Calculated properties

formula	space group	system	functional	remark	result
gaseous AlMe2(OAc)	-	name: (acetato)dimethylaluminium	CCSD(T)//ωB97X-D3(BJ)	not checked against measurements	vertical ionization energy 9.86 eV; adiabatic ionization energy 8.92 eV
a free-standing (111) film of 5 cation layers cut from polar orthorhombic (Pca21) ZrO2	-	polar axis c, with 1 × (Cl⁻ added on the positive face and H⁺ added on the negative face) per 46 Å² cell	one-shot HSE06 on r²SCAN+rVV10 orbitals and geometries	not checked against measurements; sensitive to the arrangement of H; the k-mesh can miss a band edge	electron affinity (from the bulk band edge, polarization's positive face) 2.89 eV; electron affinity (from the bulk band edge, polarization's negative face) 1.61 eV
the reaction CH3O* → HCHO* + H* on Ru(10-11)	-	-	optB88-vdW//rev-vdW-DF2	the same calculation in rev-vdW-DF2 missed its lab check	activation barrier from the adsorbed reactant 0.81 eV
(0001) face of wurtzite-structure ZnO after hydroxylation, carrying 5.6 OH bridges per nm²	-	Cl atom (in BCl; bonded to B) of reacted BCl3 (split into BCl (on O) and 2 × Cl (on Zn)), coverage = 0.92/nm2	r²SCAN on r²SCAN+rVV10 geometries	the slab has an unscreened polarization field; other products may be lower	Bader charge of Cl (ground state) -0.74 e; Bader charge of Cl (with the core hole, counting its charge) 0.06 e; adsorbate's gain of Bader electrons with the core hole (which overstates the charge transfer) 0.25
surface-fluorinated bixbyite In$_{2}$O$_{3}$(111) (F coverage: 3.4 atoms/nm²)	-	ligand transfer F* + SOCl2 → Cl* + SOFCl, which hands Cl to a top In atom (originally bonded to 3 O and 3 F), 1.78 nm² surface cell	HSE06-D3(BJ)//r²SCAN+rVV10	r2SCAN+rVV10 missed its lab check on barriers; a higher saddle may lie on the way; the barrier may be largely the molecule's release from another site	activation barrier (from the adsorbed state) 1.34 eV; transition-state energy (relative to the separated reactants) 0.39 eV; reverse barrier (from the adsorbed products) 0.22 eV
oxidative attack of aqueous H$_{2}$O$_{2}$ on the Ge–Si bond of the Ge(OSiH$_{3}$)(SiH$_{3}$)$_{2}$-SiH$_{3}$ cluster used to model SiGe below its native oxide	-	extra explicit H2O: 3, etchant: 1 mol/L, path: alternative to lowest found, mechanism: multistep oxidation	r²SCAN-D4/SMD//B3LYP-D4	this method missed its lab check; ωB97M-V's barriers for Ge and SiGe are far above those from measured etch rates	Gibbs energy barrier at 25 °C (largest rise from the reactants or any minimum reached first) 79.5 kJ/mol
the gas-phase dissociation GaClI → GaCl + I	-	-	B2GP-PLYP-D3(BJ)//ωB97X-D3(BJ)	not checked against measurements	bond dissociation energy at 0 K 0.95 eV
osmium	P6$_{3}$/mmc, hexagonal	Ni substituting for Os at the I2 intrinsic stacking fault on (0001)	r²SCAN	-	Bader charge of Ni (on the site nearest the fault plane) 0.15 e; distance from Ni to its nearest atom (on the site nearest the fault plane) 2.667 Å; Bader charge of Ni (far from the fault) 0.14 e; distance from Ni to its nearest atom (far from the fault) 2.667 Å; relaxation volume (far from the fault) -2.6 Å³